MnCoPd<sub>2</sub>Ni<sub>2</sub> in P2/m was studied in HSE06 (remark: doubtful), where its atomic volume equals 13.6 Å³/atom.
BAl<sub>4</sub>AsSb<sub>4</sub> in Imm2 was studied in PET-OMAD-S (machine-learned potential), where its min. optical phonon freq. at Γ (imag. as negative) equals 47.39 cm⁻¹.
Ta7Pt6 in R-3m (-1.5% uniaxial strain along [11-20]) was studied in r2SCAN, where its atomic volume equals 16.6 Å³/atom.
Ca<sub>2</sub>Al<sub>3</sub>Ga<sub>5</sub> in Amm2 (+2% biaxial strain in the (010) plane) was studied in r2SCAN, where its density of states within about 0.2 eV of the Fermi energy equals 0.206 states/eV per atom and its mean biaxial stress (tension positive) equals 2.286 GPa.
SrCu2PbSb2 in P-3m1 was studied in MS-PBEl, where its atomic volume equals 25.4 Å³/atom.
Within TASK, RbMnBiCl6 in P312 (on the lattice of CsMnBiCl6) is found to have a maximum atom-resolved spin moment of 4.626 μ_B.
Within mBEEF, C<sub>24</sub>H<sub>12</sub>Cl<sub>4</sub>N<sub>4</sub>O<sub>2</sub>S<sub>8</sub> in P-1 (at 2 GPa) is found to have a density of states within about 0.4 eV of the Fermi energy of 0.073 states/eV per atom.
Within MACE-MPA-0 (machine-learned potential), Pd<sub>2</sub>Sn<sub>3</sub> in P-3m1 (remark: without LO-TO splitting) is found to have a highest phonon wavenumber at q = 0 (without LO–TO splitting) of 126 cm⁻¹.
GaAs<sub>5</sub> in Cc was studied in optB88-vdW, where its E<sub>form</sub> equals 0.04 eV/atom.
trinickel tetraselenide in R-3m (on the lattice of Pt3Se4) was studied in PBEsol+DMFT, where its maximum long-time d-shell magnetic moment in the paramagnetic phase equals 0.110 μ_B, its instantaneous d-shell moment (maximum over sites) equals 1.089 μ_B and its mass enhancement m*/m equals 1.289.
RbKP6 in I422 was studied in PBEsol (remark: doubtful), where its hole conductivity effective mass (directional harmonic mean) equals 0.445 m_0.
Within r²SCAN+D3(BJ), TaMoS4 in P-6m2 is found to have an E<sub>form</sub> of -1.14 eV/atom.
Within PBEsol, W<sub>2</sub>Si<sub>3</sub>Ge in Amm2 is found to have an E<sub>form</sub> of -0.06 eV/atom.
Within PBEsol, CrPt<sub>2</sub>Sn in Fm-3m (remark: not the ground state) is found to have an atomic volume of 16.1 Å³/atom.
Within HSE06, In<sub>2</sub>ZrSe<sub>3</sub> in P2<sub>1</sub>/m (+1.2% biaxial strain in the (010) plane) is found to have a calculated minimum direct energy gap of 0.402 eV.
Ca<sub>6</sub>Zn<sub>2</sub>N in Fm-3m (on the lattice of Ca6Mg2N) was studied in r2SCAN, where its mean nearest-neighbor separation equals 2.708 angstrom and its mean Zn-site bond distance (CN = 12) equals 3.654 angstrom.
Zr<sub>6</sub>Co<sub>4</sub>Si<sub>3</sub>Ge<sub>3</sub> in Amm2 was studied in r²SCAN+rVV10, where its density of states within about 0.4 eV of the Fermi energy equals 0.740 states/eV per atom.
Within PET-OMat-S+D3(BJ) (machine-learned potential), TiPdPb in F-43m is found to have an E<sub>form</sub> of -0.27 eV/atom.
UNiC<sub>2</sub> in P4/nmm was studied in r2SCAN, where its magnetic moment per atom equals 0.45 Bohr magnetons per atom.
TaRuCu<sub>4</sub> in F-43m was studied in r2SCAN, where its atomic volume equals 12.5 Å³/atom.
Ga<sub>2</sub>AlBN<sub>4</sub> in Pm was studied in r2SCAN, where its hole conductivity effective mass (directional harmonic mean) equals 0.620 m_0.
VPd<sub>5</sub> in Cmmm (-1.6% biaxial strain in the (100) plane) was studied in r2SCAN, where its longest V bond length in the first coordination shell equals 2.759 angstrom and its strain perpendicular to the (100) plane equals 2.105 %.
Cs<sub>2</sub>PdF<sub>3</sub>I in Amm2 was studied in vdW-DF2 (remark: doubtful), where its m<sub>e</sub>* equals 1.35 m_0.
Within r²SCAN+D3(BJ), cinnabar-type mercury selenide (at 1 GPa) is found to have a cell parameter a of 4.255 angstrom, a unit cell dimension c of 9.754 angstrom, a volumetric mass density of 9.104 g/cm³, a mean nearest-neighbor separation of 2.534 angstrom, a shortest center-to-vertex distance in the Hg coordination polyhedron of 2.534 angstrom and a longest Hg bond length in the first coordination shell of 2.534 angstrom. Experimentally, HgSe (cubic, F-43m) at ambient pressure has a density of 8.21 g/cm³ (298 K).
Ba3NiN2O in P4/mmm was studied in PBEsol, where its atomic volume equals 20.6 Å³/atom.
Within rev-vdW-DF2, Hf<sub>3</sub>TiSe<sub>7</sub>Te in P3m1 is found to have an atomic volume of 24.7 Å³/atom.
Within PBEsol, Ti<sub>3</sub>Co<sub>3</sub>NiPtAl<sub>2</sub> in Cm (-3.6% uniaxial strain along [010]) is found to have a magnetic moment per atom of 0.10 Bohr magnetons per atom.
Within PBEsol, CoRu<sub>7</sub> in Fm-3m (on the lattice of CoNi7) is found to have a magnetic moment per atom of 0.00 Bohr magnetons per atom.
Within r²SCAN+rVV10, Mo<sub>3</sub>VSe<sub>4</sub>Te<sub>4</sub> in Pm (-1.5% uniaxial strain along [010]) is found to have an atomic volume of 23.1 Å³/atom.
Rb<sub>2</sub>Al<sub>2</sub>Se<sub>3</sub>S in P1 (at 4 GPa) was studied in MACE-MPA-0 (machine-learned potential), where its atomic volume equals 26.8 Å³/atom.
Within vdW-DF, Y<sub>2</sub>OsPt<sub>3</sub>Si<sub>4</sub> in P-4m2 (-2.4% biaxial strain in the (001) plane) is found to have a density of states within about 0.2 eV of the Fermi energy of 0.358 states/eV per atom.
Hf4CoNi3Ge4 in I-42m (+2% biaxial strain in the (001) plane) was studied in GAM, where its density of states within about 0.4 eV of the Fermi energy equals 0.649 states/eV per atom.